AgInSiSe4 in I-4, Zn substituting for In, 1 in 5
functional: r2SCAN meta-GGA
a-axis length: 5.814 Å
lattice parameter c: 10.67 Å
avg. dopant–NN distance (4 neighbors): 2.478 Å
relative change in volume per atom: -1.162 %

LaNiP in P63/mmc, Se substituting for P, 1 in 12
functional: r2SCAN meta-GGA
a-axis length: 4.021 Å
lattice parameter c: 16.53 Å
avg. dopant–NN distance (3 neighbors): 2.443 Å
relative change in volume per atom: 0.607 %

cubic V6AlSn in #200, Zn at the Al position, 1-in-4 replacement
functional: r2SCAN meta-GGA
a-axis length: 4.860 Å
avg. dopant–NN distance (12 neighbors): 2.696 Å
relative change in volume per atom: -0.040 %

orthorhombic BaVN3 in #63
functional: GGA-PBEsol
a-axis length: 4.245 Å
lattice parameter b: 12.57 Å
lattice parameter c: 5.714 Å
mass density: 5.015 g/cm³
average nearest-neighbor distance: 1.818 Å
shortest nearest-neighbor distance: 1.313 Å

tetragonal LaIrAl3 in #107, Zr at the La position, 1-in-5 replacement
functional: GGA-PBEsol
a-axis length: 4.243 Å
lattice parameter c: 10.79 Å
avg. dopant–NN distance (16 neighbors): 3.314 Å
relative change in volume per atom: -1.976 %

orthorhombic Pb3SnTe4 in #65, As at the Te position (next to 4 Pb and 2 Sn), 1-in-16 replacement
functional: r2SCAN meta-GGA
a-axis length: 9.080 Å
lattice parameter b: 12.93 Å
lattice parameter c: 4.588 Å
avg. dopant–NN distance (6 neighbors): 3.025 Å
relative change in volume per atom: -1.688 %

rhombohedral Hf5N4 in #166, O at the N position (site 2 of 2), 1-in-16 replacement
functional: r2SCAN meta-GGA
a-axis length: 3.191 Å
lattice parameter c: 39.42 Å
avg. dopant–NN distance (6 neighbors): 2.348 Å
relative change in volume per atom: 0.130 %

monoclinic In5Al2Sb7 in #8, B at the Al position (site 1 of 2), 1-in-6 replacement
functional: r2SCAN meta-GGA
a-axis length: 7.842 Å
lattice parameter b: 4.526 Å
lattice parameter c: 26.04 Å
avg. dopant–NN distance (4 neighbors): 2.417 Å
relative change in volume per atom: -1.826 %

orthorhombic IrSe2 in #62, Nb at the Ir position (site 2 of 2), 1-in-16 replacement
functional: r2SCAN meta-GGA
a-axis length: 21.21 Å
lattice parameter b: 3.753 Å
lattice parameter c: 6.042 Å
avg. dopant–NN distance (6 neighbors): 2.552 Å
relative change in volume per atom: 1.096 %

hexagonal DyCuAl in #189
functional: GGA-PBEsol
a-axis length: 6.970 Å
lattice parameter c: 3.950 Å
mass density: 7.583 g/cm³
average nearest-neighbor distance: 2.707 Å
shortest nearest-neighbor distance: 2.570 Å
observed: a = 7.015, c = 4.024 Å (ZrNiAl type)

ε-TaN in #189
functional: r2SCAN meta-GGA
a-axis length: 5.210 Å
lattice parameter c: 2.913 Å
mass density: 14.18 g/cm³
average nearest-neighbor distance: 2.085 Å
shortest nearest-neighbor distance: 2.043 Å
observed: a = 5.191, c = 2.906 Å (ε, hexagonal), density = 14.36 g/cm³ (hexagonal, theoretical density)

trigonal Ag5Pb2O6 in #162, Sb at the Pb position, 1-in-4 replacement
functional: r2SCAN meta-GGA
a-axis length: 6.035 Å
lattice parameter c: 6.282 Å
avg. dopant–NN distance (6 neighbors): 2.008 Å
relative change in volume per atom: -0.330 %

tetragonal W2Si in #140, Sn at the Si position, 1-in-8 replacement
functional: r2SCAN meta-GGA
a-axis length: 6.002 Å
lattice parameter c: 4.946 Å
avg. dopant–NN distance (10 neighbors): 2.656 Å
relative change in volume per atom: 3.025 %

cubic Ti4Co7Ge6 in #229, Zr at the Ti position, 1-in-8 replacement
functional: r2SCAN meta-GGA
a-axis length: 7.622 Å
avg. dopant–NN distance (12 neighbors): 2.762 Å
relative change in volume per atom: 1.224 %

tetragonal IrPt4Ni5 in #123, Pd at the Pt position (site 2 of 2), 25% Pd-doped
functional: GGA-PBEsol
a-axis length: 2.667 Å
lattice parameter c: 17.79 Å
avg. dopant–NN distance (12 neighbors): 2.626 Å
relative change in volume per atom: -0.315 %

rhombohedral TiTaCo3Cu in #160
functional: r2SCAN meta-GGA
a-axis length: 4.761 Å
lattice parameter c: 11.33 Å

HfZr2Ti5N8 in R3m
functional: r2SCAN meta-GGA
a-axis length: 3.093 Å
lattice parameter c: 60.34 Å

triclinic Cs6Li6Fe6AsS11 in #1
functional: r2SCAN meta-GGA
a-axis length: 8.148 Å
lattice parameter b: 9.630 Å
lattice parameter c: 9.665 Å

RbSnSe2S in P-1, Te substituting for S, 25% Te
functional: r2SCAN meta-GGA
a-axis length: 7.007 Å
lattice parameter b: 7.412 Å
lattice parameter c: 8.029 Å
avg. dopant–NN distance (2 neighbors): 2.826 Å
relative change in volume per atom: 3.257 %

YRuSi in P4/nmm
functional: r2SCAN meta-GGA
a-axis length: 4.206 Å
lattice parameter c: 6.505 Å
mass density: 6.293 g/cm³
average nearest-neighbor distance: 2.603 Å
shortest nearest-neighbor distance: 2.428 Å

SrZn2P2 in I4/mmm
functional: HSE06 hybrid DFT
a-axis length: 3.946 Å
lattice parameter c: 13.00 Å
mass density: 4.599 g/cm³
average nearest-neighbor distance: 2.639 Å
shortest nearest-neighbor distance: 2.474 Å

orthorhombic La2Al2Ge in #63
functional: r2SCAN meta-GGA
a-axis length: 4.164 Å
lattice parameter b: 27.00 Å
lattice parameter c: 4.608 Å

rhombohedral CaRuGa2 in #166
functional: r2SCAN meta-GGA
a-axis length: 4.196 Å
lattice parameter c: 15.79 Å
mass density: 5.804 g/cm³
average nearest-neighbor distance: 2.664 Å
shortest nearest-neighbor distance: 2.508 Å

BaCu4P2 in R-3m, Pb substituting for Cu (6-fold site), 1 in 16
functional: r2SCAN meta-GGA
a-axis length: 4.147 Å
lattice parameter c: 24.79 Å
avg. dopant–NN distance (6 neighbors): 2.792 Å
relative change in volume per atom: 5.867 %